At the HSEsol+SOC level, Nb$_2$VBi in P4/mmm shows a density of states N(E) averaged over approximately E$_F$ ± 0.4 eV of 0.463 states/eV per atom. According to hybrid DFT (HSE06), Pd$_2$AlSn$_3$ in Pn$\bar{3}$m has a shear modulus (VRH average) of 27.52 GPa, a modulus of elasticity (Hill average) of 75.26 GPa, a highest zone-center phonon frequency of the computed cell of 190.3 cm-1, a Voigt-Reuss-Hill Poisson ratio ν$_{VRH}$ of 0.367, an aggregate compressional wave velocity V$_P$ of 4.100 km s⁻¹ and a shear sound speed (polycrystalline) of 1.878 km s⁻¹.